Calculated properties

compound, space group, case, theory, result
Sc3PbB, Pm-3m, electrons, HSE06 with spin–orbit coupling, max. power factor/τ (T = 300 K) 2.8 ×10¹⁰ W/(m K² s); max. power factor/τ (T = 600 K) 7.8 ×10¹⁰ W/(m K² s); max. power factor/τ (T = 900 K) 9.6 ×10¹⁰ W/(m K² s)
Sr4Cr3O10, Cmce, -, r2SCAN+U, formation energy relative to the convex hull 13 meV atom⁻¹; density ρ 5.46 g cm⁻³
Sr2IrPt3Sb4, P-4m2, -, r²SCAN, abs(CQ) for Ir 21.0 MHz; maximum iridium nuclear quadrupole resonance (NQR) frequency 10.5 MHz
La2Au2Bi, P4/mbm, -, r2SCAN+rVV10, abs(CQ) for Au 154 MHz; maximum gold nuclear quadrupole resonance (NQR) frequency 87.4 MHz